crystal, symmetry, theory, remark, result
tetragonal CrPd₂Pt₉, P4/mmm, r2SCAN, "metallic, and in good metals electrons carry most of the heat", bulk over shear modulus 3.39; longitudinal sound speed 4.29 km/s; transverse sound speed 1.97 km/s; mean sound speed 2.22 km/s; Debye temperature 268 K; minimum lattice thermal conductivity 0.75 W/(m K)
rhombohedral ordered SrSe₀.₇₅S₀.₂₅, R-3m, r2SCAN+rVV10, -, mean Bader basin volume (Sr) 19.3 Å³; mean Bader basin volume (Se) 40.7 Å³; mean Bader basin volume (S) 37.0 Å³